Sc2PtGe [P21/m]
functional: r2SCAN
net magnetization: 0.00 Bohr magnetons per atom

BaIrO2 [Cmcm]
functional: r2SCAN
remark: the magnetic order is undecided
net magnetization: 0.00 Bohr magnetons per atom

Sc4CS2 [R-3m]
functional: r2SCAN+rVV10
net magnetization: 0.20 Bohr magnetons per atom

Fe3GaSi2 [P6/mmm]
functional: PBEsol
net magnetization: 0.00 Bohr magnetons per atom

Al3BC [P63cm]
functional: HSEsol
net magnetization: 0.00 Bohr magnetons per atom

YAgS2 [R3m]
functional: HSE06+D3
net magnetization: 0.00 Bohr magnetons per atom

Si2BP [I-42d]
functional: r2SCAN
net magnetization: 0.00 Bohr magnetons per atom

Zn2GaBi5 [Cm]
functional: r2SCAN+rVV10
net magnetization: 0.00 Bohr magnetons per atom